Calculated properties

[rev-vdW-DF2] pristine Co(0001), ordered monolayer of the alkyne C20H38 (R-C≡CH → RCC* + ½ H2, R = octadecyl), 4.76 molecules per nm², 1 per cell: number of gauche defects in the chains = 0 per cell, mean count of surface attachment bonds = 6 per molecule, average length of the bonds between the molecule's carbon and surface cobalt = 2.00 Å
[rev-vdW-DF2] bare tetragonal SrTiO3(001), SrO-ended, ordered monolayer of the alcohol C18H38O (R-OH → RO* + H*, R = octadecyl, H* on a surface anion), 4.95 molecules per nm², 3 per cell: number of gauche defects in the chains = 0 per cell, mean count of surface attachment bonds = 2 per molecule, average length of the bonds between the molecule's oxygen and surface strontium = 2.55 Å
[rev-vdW-DF2] hydroxylated monoclinic-phase HfO₂ (1̄11) bearing 2.3/nm² terminal OH and 2.3/nm² bridging OH, ordered monolayer of the aminosilane C12H29NSi (O-H* + R-SiMe2(NMe2) → O-SiMe2R* + HNMe2, R = octyl), 2.29 molecules per nm², 1 per cell: number of gauche defects in the chains = 0 per cell, mean count of surface attachment bonds = 1 per molecule, adsorbate–surface Si–O bond length = 1.66 Å
[rev-vdW-DF2] fully OH-capped 4H-SiC(0001) surface, one OH per topmost Si, ordered monolayer of the silanetriol C11H26O3Si (O-H* + R-Si(OH)3 → O-Si(OH)2R* + H2O, R = undecyl), 4.07 molecules per nm², 1 per cell (remark: on the hexagonally stacked one of this polytype's two terraces; the silanes aren't cross-linked): number of gauche defects in the chains = 0 per cell, mean count of surface attachment bonds = 1 per molecule, adsorbate–surface Si–O bond length = 1.66 Å
[rev-vdW-DF2] bare rutile SnO₂(110), ordered monolayer of the carboxylic acid C7H5F9O2 (R-COOH → RCOO* + H*, R = 1H,1H,2H,2H-perfluorohexyl, H* on a surface anion), 3.11 molecules per nm², 2 per cell (remark: sensitive to the slab's thickness): number of gauche defects in the chains = 0 per cell, mean count of surface attachment bonds = 1.5 per molecule, average length of the bonds between the molecule's oxygen and surface tin = 2.17 Å
[rev-vdW-DF2] pristine Au(111), ordered monolayer of the carboxylic acid C12H24O2 (R-COOH → RCOO* + ½ H2, R = undecyl), 3.92 molecules per nm², 2 per cell (remark: without the herringbone reconstruction): number of gauche defects in the chains = 0 per cell, mean count of surface attachment bonds = 2 per molecule, average length of the bonds between the molecule's oxygen and surface gold = 2.25 Å
[rev-vdW-DF2] pristine Ta(110), ordered monolayer of the alcohol C8H18O (R-OH → RO* + ½ H2, R = octyl), 4.35 molecules per nm², 1 per cell: number of gauche defects in the chains = 0 per cell, mean count of surface attachment bonds = 3 per molecule, average length of the bonds between the molecule's oxygen and surface tantalum = 2.22 Å
[rev-vdW-DF2] pristine Pt(111), ordered monolayer of the carboxylic acid C19H38O2 (R-COOH → RCOO* + ½ H2, R = octadecyl), 3.75 molecules per nm², 1 per cell: number of gauche defects in the chains = 0 per cell, mean count of surface attachment bonds = 2 per molecule, average length of the bonds between the molecule's oxygen and surface platinum = 2.12 Å
[rev-vdW-DF2] α-quartz SiO2(10-10) with 7.6 vicinal silanols per nm², ordered monolayer of the silanetriol C10H7F17O3Si (O-H* + R-Si(OH)3 → O-Si(OH)2R* + H2O, R = 1H,1H,2H,2H-perfluorodecyl), 2.55 molecules per nm², 2 per cell (remark: the silanes aren't cross-linked): number of gauche defects in the chains = 0 per cell, mean count of surface attachment bonds = 1 per molecule, average length of the bonds between the molecule's silicon and surface oxygen = 1.68 Å
[rev-vdW-DF2] alpha-phase Al₂O₃ with a clean exposed (11̄02) plane, ordered monolayer of the sulfonic acid C8H18O3S (R-SO3H → RSO3* + H*, R = octyl, H* on a surface anion), 4.11 molecules per nm², 1 per cell: number of gauche defects in the chains = 0 per cell, mean count of surface attachment bonds = 2 per molecule, average length of the bonds between the molecule's oxygen and surface aluminum = 1.90 Å
[rev-vdW-DF2] bare (101̄0) surface of AlN, ordered monolayer of the phosphonic acid C11H25O4P (R-PO(OH)2 → RPO3H* + H*, R = 11-hydroxyundecyl, H* on a surface anion), 3.24 molecules per nm², 1 per cell (remark: protons moved, so the layer isn't quite the equation's product): number of gauche defects in the chains = 0 per cell, mean count of surface attachment bonds = 2 per molecule, average length of the bonds between the molecule's oxygen and surface aluminum = 1.75 Å